{"formula": "alpha-La2S3", "xc": "r2SCAN+rVV10", "G [GPa]": 37, "E [GPa]": 95}
{"formula": "Ca2Ni2Cu", "sg": "Cmce, no. 64", "xc": "r2SCAN+rVV10, from the optical spectrum", "plasma frequency of the Drude term [eV]": 3.56}
{"formula": "Sr3Sc4O9", "sg": "R3, no. 146", "xc": "r2SCANh", "E_f [eV/atom]": -3.54}
{"formula": "Na5WO4N", "sg": "Cmc2_1, no. 36", "case": "(101) slab", "xc": "r2SCAN+rVV10", "remark": "may be polar", "E_surf [J/m^2]": 0.94}
{"formula": "LaMoO4", "sg": "P21/c", "xc": "r2SCANh, of the electrons alone, at long wavelengths", "optical refractive index": 2.343, "linear birefringence": 0.323}
{"formula": "Ca2BiMnO6", "sg": "Cmc2_1, no. 36", "xc": "r2SCAN", "density [g/cm3]": 5.04, "energy above the convex hull of competing phases [meV atom⁻¹]": -2, "cohesive energy per atom [eV/atom]": 5.00}
{"formula": "BaZn2(BO3)2", "sg": "P2_12_12_1, no. 19", "xc": "r2SCAN", "bulk modulus K [GPa]": 77}
{"formula": "NbCl4", "sg": "C2/m, no. 12", "xc": "r2SCAN+rVV10", "density [g/cm3]": 3.21, "energy above the convex hull of competing phases [meV atom⁻¹]": -16, "cohesive energy per atom [eV/atom]": 3.99, "measured": "density 3.2 g/cm³ (monoclinic, 298 K)"}
{"formula": "Li5Cu2Ni3O10", "sg": "P-1, no. 2", "xc": "r2SCAN", "maximum local magnetic moment [μB]": 0.99, "energy change from FM to the most stable non-FM ordering [meV per magnetic atom]": -6}
{"formula": "Sc3GaO6", "sg": "Ia-3, no. 206", "xc": "r2SCAN+U", "density [g/cm3]": 4.38}
{"formula": "La2Fe2Se5", "sg": "Cmc2_1, no. 36", "xc": "HSE06", "calculated minimum direct energy gap [eV]": 1.30}
{"formula": "Ag2CdSiTe3S", "sg": "Cm, no. 8", "xc": "HSE06+D3", "E_f [eV/atom]": -0.25}
{"formula": "Hg2ZnS3", "sg": "Cc, no. 9", "xc": "r2SCAN+rVV10", "volume [Å³/atom]": 23.2}
{"formula": "YAl2Si2", "sg": "P-3m1", "xc": "linear response in r2SCAN", "total EPC strength": 0.28}
{"formula": "Mg4TeSe2S", "sg": "P-4m2", "xc": "r2SCANh", "remark": "without LO-TO splitting", "ω_max(Γ) [1/cm]": 345}
{"formula": "RhSbS", "sg": "P2_13, no. 198", "xc": "r2SCAN+rVV10", "volume [Å³/atom]": 18.4}
{"formula": "Fe7Rh", "sg": "Im-3m, no. 229", "case": "(411) slab", "xc": "r2SCAN", "E_surf [J/m^2]": 2.56}
{"formula": "Li2Ag7Ga3", "sg": "I4/mmm, no. 139", "xc": "anisotropic Eliashberg theory in PBEsol", "anisotropic Eliashberg Tc [K]": 0.4}
{"formula": "Zn3BeO4", "sg": "I-42m, no. 121", "xc": "a model fitted to full electron-phonon transport (PBEsol, on bands fitted to HSE06's)", "maximum n-type power factor (direction-averaged, from a model fitted to full matrix elements) [μW/(cm K²)]": 4.6}
{"formula": "SrRuO3", "sg": "Pnma, no. 62", "xc": "r2SCAN, with independent particles", "film extinction coefficient at 365 nm": 1.50, "n_film(365 nm)": 2.26}
{"formula": "Zr3Co3Tl", "sg": "Cmcm, no. 63", "xc": "r2SCAN", "density [g/cm3]": 8.93, "cohesive energy per atom [eV/atom]": 4.87, "DOS at EF [per eV per atom]": 0.722}
{"formula": "Ti3Al2", "sg": "I4/mmm, no. 139", "xc": "r2SCAN", "volume [Å³/atom]": 16.5}
{"formula": "MgCdSn2As4", "sg": "I-4", "case": "(103) surface", "xc": "r2SCAN+rVV10", "E_surf [J/m^2]": 0.82}
{"formula": "Mn6FeCo5", "sg": "Immm, no. 71", "xc": "r2SCAN", "maximum local magnetic moment [μB]": 3.18, "μ_0M_s [T]": 1.89, "abs(P(EF)) [%]": 88}